## fcc Ir(111) with a flat, clean surface, primitive surface cell
PBEsol + Boltzmann transport results
remark: the same calculation in r2SCAN missed its lab check
drift-momentum loss fraction 1 − p on electron scattering (specular = 0): 0.531
resistivity increase due to surface scattering times film thickness, per surface, for thick films: 3.12 μΩ cm nm
non-specularity 1 − p of electron scattering, unrelaxed geometry (0 if specular): 0.528
dρ/d(1/t) per surface in the thick-film limit for specularity parameter p = 0: 5.88 μΩ cm nm

## Al-terminated CsCl-type NiAl(100) under a thin melt-quenched TaN layer, layer of 44 atoms per nm², mean of 2 samples, 131 Å² surface cell
LAK + Boltzmann transport results
remark: the same calculation in r2SCAN missed its lab check on pure metals; a learned potential made the layer
drift-momentum loss fraction 1 − p on electron scattering (specular = 0): 0.756
resistivity increase due to surface scattering times film thickness, per surface, for thick films: 8.53 μΩ cm nm

## L12 Al3Zr(111) with a flat, clean surface, primitive surface cell
LAK + Boltzmann transport results
remark: the same calculation in r2SCAN missed its lab check on pure metals
drift-momentum loss fraction 1 − p on electron scattering (specular = 0): 0.486
resistivity increase due to surface scattering times film thickness, per surface, for thick films: 8.54 μΩ cm nm
non-specularity 1 − p of electron scattering, unrelaxed geometry (0 if specular): 0.503
dρ/d(1/t) per surface in the thick-film limit for specularity parameter p = 0: 17.58 μΩ cm nm

## bcc Mo(100) under a thin melt-quenched Ru layer, layer of 30 atoms per nm², mean of 2 samples, 159 Å² surface cell
LAK + Boltzmann transport results
remark: the same calculation in r2SCAN missed its lab check; a learned potential made the layer; the bare face reconstructs in this cell; so thin a layer can crystallize, which makes the result depend on the cell
drift-momentum loss fraction 1 − p on electron scattering (specular = 0): 0.864
resistivity increase due to surface scattering times film thickness, per surface, for thick films: 11.62 μΩ cm nm